First-principles data

compound; system; functional; remark; result
SiO2 on Si(111); Si dangling bond (backed by three Si, a centre of the Pb family) near the interface, 0.9 Å into the Si from interface 2; HSE; one site in one model; "M_tot (spin) for charge state -1 0.00 μB; d_min of the Si atom (bond to Si, q = -1) 2.364 Å; IAO charge of the Si atom, charge state -1 -0.28 e"
regular C-C bond with added 2 F near the interface of SiO2 on the polar faces of 4H-SiC (model 4); 4H-SiC(0001) Si-face/SiO2, interface no. 1, 1.1 Å on the semiconductor side; HSE; "one site in one model; the passivant doesn't stay bonded at the defect; the defect moves or rebonds away from this site"; "M_tot (spin) for charge state +1 1 μB; largest local magnetic moment by Hirshfeld analysis, on C, charge state +1 0.52 μB"
interstitial H near the interface of amorphous HfO2 on amorphous Al2O3; 2.3 Å into the amorphous HfO2 from interface 2, bonded to 1 O at charge +1, bonded to 2 Hf at charge -1; HSE; "one site in one model; its depth differs with its charge"; "M_tot (spin) for charge state -1 0.00 μB; d(H–Hf), shortest bond of the H atom, q = -1 1.907 Å; IAO charge of the H atom, charge state -1 -0.24 e"
germanium dangling bond with two Si back-bonds and one Ge back-bond near the SiO2/Si0.25Ge0.75(001) interface, Si0.25Ge0.75 relaxed; 1.4 angstroms inside the Si0.25Ge0.75 from interface 1; HSE; one site in one model; "M_tot (spin) for charge state +1 0.00 μB; d(Ge–Si), shortest bond of the Ge atom, q = +1 2.36 Å; IAO charge of the Ge atom, charge state +1 0.20 e"
O vacancy plus added NH near the interface between amorphous Al2O3 and the amorphous InGaZn4O7 beneath it; z = 0.1 Å into amorphous Al2O3, with z = 0 at interface 1; HSE; one site in one model; M_tot (spin) for charge state +2 0.00 μB
free-standing 2H-MoTe2 monolayer with In at the Mo site; -; HSE; "may be a broken-symmetry spin state; such sites, shapes and spins missed their lab check"; net spin polarization N_↑ − N_↓ in the -2 charge state 1 μB
an O vacancy with added NH near the interface of amorphous SiO2 on amorphous InGaZnO4; 5.6 Å into the amorphous SiO2 from interface 1; HSE; one site in one model; M_tot (spin) for charge state 0 0.00 μB
O vacancy near the interface of a SiO2 layer on top of Si3N4; a-SiO2 side, 0.4 Å from interface 1, site with 2 Si nearest neighbors; HSE; "one site in one model; the carrier is trapped on other atoms nearby"; "M_tot (spin) for charge state -1 1 μB; R_min(Si-Si) across the vacancy (charge -1) 2.37 Å; largest local magnetic moment by Hirshfeld analysis, on Si, charge state -1 0.47 μB"
freestanding 2H-phase MoS2 monolayer with one S atom replaced by N under 2% in-plane biaxial compression; -; HSE; such sites, shapes and spins missed their lab check; "net spin polarization N_↑ − N_↓ in the -1 charge state 0.0 μB; d(N–Mo) to the nearest neighbour at q = -1 1.99 Å; Bader charge of the N atom in charge state -1 -1.17 e"
interstitial H near the interface of amorphous Al2O3 on amorphous InGaZnO4; 6.5 Å into the amorphous InGaZnO4 from interface 2, bonded to 1 O at charge +1, bonded to 2 Zn at charge -1; HSE; one site in one model; "M_tot (spin) for charge state -1 0.00 μB; d(H–Zn), shortest bond of the H atom, q = -1 1.584 Å; IAO charge of the H atom, charge state -1 -0.51 e"
W on S's site in free-standing monolayer WS2 (2H) under 2% biaxial compression; -; HSE; "the same atoms are lower as another defect; such sites, shapes and spins missed their lab check"; "net spin polarization N_↑ − N_↓ in the +1 charge state 1 μB; net spin polarization N_↑ − N_↓ in the 0 charge state 2 μB; net spin polarization N_↑ − N_↓ in the -1 charge state 3 μB"
interstitial H near the interface of amorphous HfO2 on amorphous InGaZnO4; 3.3 Å into the amorphous HfO2 from interface 2, bonded to 1 O at charge +1, bonded to 1 Hf + 1 In at charge -1; HSE; one site in one model; "M_tot (spin) for charge state +1 0.00 μB; d(H–O), shortest bond of the H atom, q = +1 0.974 Å; IAO charge of the H atom, charge state +1 0.39 e"